First-principles data

We ran r²SCAN on LaAlOSe$_2$ in #12 and found that its energy of formation is -2.29 eV per atom.
We ran PET-OMat-S (machine-learned potential) on IrPtTe$_6$ in #148 and found that its energy of formation is -0.22 eV per atom.
We ran vdW-DF-C09 on a 2D sheet of Mn$_2$GeBr$_6$ in #12 (1-layer-thick film) and found that its energy of formation is -0.91 eV per atom.
When V$_3$Ir$_5$ in #38 is calculated with r²SCAN, the energy of formation is -0.54 eV per atom.
When CdZnSi2As4 in I-4 is calculated with PET-OMat-S (machine-learned potential), the energy of formation is -0.14 eV per atom.
When a sheet of AsSeCl in C2/m (1 layer) is calculated with PBEsol+D3, the energy of formation is -0.39 eV per atom.
When LuCu$_6$O$_8$ in #225 is calculated with HSE, the energy of formation is -0.95 eV per atom.
We ran rev-vdW-DF2 on Hf$_2$ZrPt$_2$Se$_{10}$ in #8 and found that its energy of formation is -0.94 eV per atom.
We ran rev-vdW-DF2 on Hf$_2$ZrPt$_3$Al$_3$ in #38 (remark: doubtful: it includes the strain energy of another functional's geometry) and found that its energy of formation is -1.07 eV per atom.
When Lu$_2$SbPO$_8$ in #111 is calculated with GGA-PBEsol, the energy of formation is -2.65 eV per atom.
We ran GGA-PBEsol on ScZr$_8$ in #191 and found that its energy of formation is -0.03 eV per atom.
We ran GGA-PBEsol on Ir$_2$PtAl$_2$Co in #139 and found that its energy of formation is -0.57 eV per atom.
We ran MS1 on BiSb$_3$Se$_6$ in #11 (remark: doubtful: it includes the strain energy of another functional's geometry) and found that its energy of formation is -0.22 eV per atom.
We ran r²SCAN on Pt6Pd5Ga in Immm and found that its energy of formation is -0.18 eV per atom.
We ran r²SCAN on ZrTaSn$_2$Se$_8$ in #10 (remark: doubtful: it includes the strain energy of another functional's geometry) and found that its energy of formation is -0.80 eV per atom.
We ran r²SCAN on Ca$_2$ZnNAs in #11 and found that its energy of formation is -1.06 eV per atom.
When NiPdIr4Si4 in C2/m is calculated with SevenNet-l3i5 (machine-learned potential), the energy of formation is -0.58 eV per atom.
We ran SevenNet-0 (machine-learned potential) on W$_3$Pt in #223 and found that its energy of formation is -0.13 eV per atom.
We ran N12 on Zr$_6$AlGaP in #174 and found that its energy of formation is -0.75 eV per atom.
We ran DFT-LDA on a 2D sheet of GeTiSe$_3$ in #148 (1-layer-thick film) (remark: doubtful: it includes the strain energy of another functional's geometry) and found that its energy of formation is -0.62 eV per atom.
When InAl$_2$BAs$_4$ in #160 is calculated with GGA-PBEsol, the energy of formation is -0.06 eV per atom.
When Lu$_2$VBiO$_8$ in #82 is calculated with r²SCAN, the energy of formation is -2.68 eV per atom.
When Mg$_3$Y$_3$Hg$_3$TlIn$_2$ in #44 is calculated with r²SCAN, the energy of formation is -0.45 eV per atom.
We ran r²SCAN+SOC on TaMoN in #160 (remark: doubtful: it includes the strain energy of another functional's geometry) and found that its energy of formation is -0.56 eV per atom.